Q: What does PBEsol give for tetragonal HfPdMn (I4mm, no. 107)?
A: The density of states within about 0.4 eV of the Fermi level is 0.644 states/eV per atom, the shear modulus (Hill average) is 58.67 GPa, the Young's modulus (Hill average) is 155.3 GPa, the largest spin moment on one atom is 3.208 μB, the Poisson's ratio (Hill average) is 0.323 and the longitudinal speed of sound in a polycrystal is 4.378 km/s.

Task: estimate the LDA result for AuPd5Sn6 (P-3m1).
Answer: density of states within about 0.4 eV of the Fermi level 0.391 states/eV per atom

Task: estimate the r²SCAN+D3(BJ) result for SnWS3Se (C2/m).
Answer: density of states within about 0.4 eV of the Fermi level 0.324 states/eV per atom

Task: estimate the PBEsol result for orthorhombic Fe7Co2Al3 (Immm, no. 71) (Immm order with 33% unlike pairs).
Answer: density of states within about 0.4 eV of the Fermi level 0.824 states/eV per atom, spin polarisation near the Fermi level -16.35 %, largest spin moment on one atom 2.561 μB and energy relative to the Immm order with 67% unlike pairs -80.07 meV/atom

Task: estimate the r²SCAN result for rhombohedral MnRuRhGa (R3m, no. 160) (at 3 GPa).
Answer: density of states within about 0.4 eV of the Fermi level 0.501 states/eV per atom and largest spin moment on one atom 3.585 μB

Q: What does HSE06 give for trigonal Ta2WVSe8 (P3m1, no. 156) (remark: doubtful)?
A: The density of states within about 0.4 eV of the Fermi level is 0.284 states/eV per atom and the spin polarisation near the Fermi level is 4.48 %.

Task: estimate the BEEF-vdW result for PdAgZnAl (P4/nmm).
Answer: density of states within about 0.4 eV of the Fermi level 0.264 states/eV per atom

Task: estimate the HSE06+D3(BJ) result for orthorhombic Mo2ReSnS8 (Amm2, no. 38).
Answer: density of states within about 0.4 eV of the Fermi level 0.203 states/eV per atom

Task: estimate the r²SCAN result for monoclinic Sc6Zn6SnPb2 (C2/m, no. 12) (at 9 GPa).
Answer: density of states within about 0.4 eV of the Fermi level 0.660 states/eV per atom

Task: estimate the BEEF-vdW result for tetragonal V2FePt9 (P4/mmm, no. 123).
Answer: density of states within about 0.4 eV of the Fermi level 1.175 states/eV per atom, spin polarisation near the Fermi level 15.28 % and largest spin moment on one atom 3.324 μB

Q: What does BLYP give for tetragonal Pt9AuSn2 (P4/mmm, no. 123)?
A: The density of states within about 0.4 eV of the Fermi level is 0.781 states/eV per atom.

Task: estimate the mBEEF result for trigonal Fe2Co3Ga (P-3m1, no. 164).
Answer: density of states within about 0.4 eV of the Fermi level 0.263 states/eV per atom, spin polarisation near the Fermi level 23.18 % and largest spin moment on one atom 2.953 μB

Q: What does LDA+SOC give for monoclinic Ru2Co2Al7 (C2/m, no. 12)?
A: The density of states within about 0.4 eV of the Fermi level is 0.560 states/eV per atom.

Q: What does MVS give for Rb2CrCl2Br2 (I4/mmm) (spins ferromagnetic)?
A: The density of states within about 0.4 eV of the Fermi level is 0.150 states/eV per atom, the spin polarisation near the Fermi level is 100 % and the largest spin moment on one atom is 3.827 μB.

Task: estimate the WC result for rhombohedral W6Ni7 (R-3m, no. 166) (+1% biaxial strain in the (0001) plane).
Answer: density of states within about 0.4 eV of the Fermi level 1.105 states/eV per atom

Q: What does EV93 give for rhombohedral Ti7Pb4 (R-3m, no. 166) (on the lattice of Ti7Sn4)?
A: The density of states within about 0.4 eV of the Fermi level is 0.966 states/eV per atom.

Q: What does PBEsol give for monoclinic NbWRu2Ni4Si10 (C2, no. 5)?
A: The density of states within about 0.4 eV of the Fermi level is 0.287 states/eV per atom.

Q: What does PBEsol give for Ir3Ge7-type Mo3Sb7 (+2% uniaxial strain along [001])?
A: The density of states within about 0.4 eV of the Fermi level is 0.827 states/eV per atom, the energy relative to the unstrained cell is 3.249 meV/atom and the uniaxial stress, positive in tension is 2.426 GPa.

Q: What does AM05 give for orthorhombic Pd2As (Cmc21, no. 36)?
A: The density of states within about 0.4 eV of the Fermi level is 0.385 states/eV per atom.

Task: estimate the r²SCAN result for tetragonal Ni6CoSi7 (P4/mmm, no. 123).
Answer: density of states within about 0.4 eV of the Fermi level 0.342 states/eV per atom

Task: estimate the r²SCAN+rVV10 result for monoclinic Mo4Ru6CoNi (Cm, no. 8) (+1.5% uniaxial strain along [001], other dimensions held).
Answer: density of states within about 0.4 eV of the Fermi level 1.010 states/eV per atom

Q: What does HSE06+D3(BJ) give for trigonal VMo3Se7Te (P3m1, no. 156)?
A: The density of states within about 0.4 eV of the Fermi level is 0.082 states/eV per atom, the spin polarisation near the Fermi level is 30.29 % and the largest spin moment on one atom is 1.308 μB.

Task: estimate the BEEF-vdW result for monoclinic Sc6Co3AsP2 (C2, no. 5).
Answer: density of states within about 0.4 eV of the Fermi level 0.733 states/eV per atom

Task: estimate the PBEsol result for orthorhombic SrCu2O3 (Pmmn, no. 59).
Answer: density of states within about 0.4 eV of the Fermi level 0.300 states/eV per atom